Computed values

Cu2SiSe2S [No. 36] by LDA (remark: doubtful: it includes the strain energy of another functional's geometry) -> energy of mixing from Cu2SiS3 and Cu2SiSe3 in the Cmc21 structure 8.562 meV/atom